Within GGA-PBE, a (100)-oriented surface of Li2 Mg1 (Cmcm) (4.9 Å film) is found to have a work function of 2.76 eV.
Within GGA-PBEsol, a (010)-oriented surface of Ge1 Sn1 V1 (Fdd2) (4.5 Å film) is found to have a work function of 4.44 eV.
Within GGA-PBEsol, a (110)-oriented surface of Hf1 Os1 (Pm-3m) (9.1 Å film) is found to have a work function of 4.62 eV.
Within GGA-PBEsol, a (001)-oriented surface of niobium disulphide (I41/amd) (9.5 Å film) is found to have a work function of 5.09 eV.
A (010)-oriented surface of B2 Co1 Fe1 (Pmc21) (7.8 Å film) was studied in GGA-PBEsol, where its work function equals 4.78 eV.
Within LDA, the (11-20) surface of ScCu2N2I (P-6m2) (6.5 Å film) is found to have a work function of 4.83 eV.
A (100)-oriented slab of Nb1 O4 Ti1 (about 10 Å thick ({110} on the underlying tetragonal axes), with Se for the outermost O) was studied in GGA-PBEsol, where its work function equals 5.13 eV.
Within GGA-PBEsol, a (100)-oriented surface of orthorhombic ruthenium ditelluride (13.4 Å film) is found to have a work function of 4.55 eV.
Within GGA-PBE, a (001)-oriented surface of fcc indium (7.2 Å film) is found to have a work function of 4.04 eV. Experiment gives In (I4/mmm) a work function of 4.16 eV.
Within GGA-PBEsol, a (110)-oriented surface of Ge1 Mo1 Si1 (I4mm) (6.9 Å film) is found to have a work function of 4.29 eV.
A (0001)-oriented slab of Ir2 Ni1 (about 13 Å thick ({111} on the underlying cubic axes)) was studied in GGA-PBE, where its work function equals 5.54 eV.
The (100) surface of CoNi2Si6 (Immm) (7.6 Å film) was studied in LDA, where its work function equals 5.08 eV.